First-principles data

Compound & Space group & Case & Functional & Result & measured \\
\hline
stannite CZGS & I-42m, tetragonal & +0.8% uniaxial deformation along [001] & DFT-HSE06 & unit-cell edge length a 5.292 Å; lattice constant c 10.82 Å; mass density 4.311 g/cm^3; avg. NN distance r$_{NN}$ 2.277 Å; distance from sulfur to the closest atom in its first coordination shell 2.244 Å; longest S–X distance (X = first-shell neighbor) 2.367 Å & unstrained Cu2ZnGeS4 (I-42m): a = 5.342 Å (reported as stannite, Cu/Zn disorder likely, X-ray diffraction); unstrained Cu2ZnGeS4 (stannite, I-42m): density = 4.354 g/cm³ (300 K, X-ray) \\
AgCu4In & F-43m & - & DFT-r2SCAN & unit-cell edge length a 6.967 Å; mass density 9.366 g/cm^3; avg. NN distance r$_{NN}$ 2.603 Å & - \\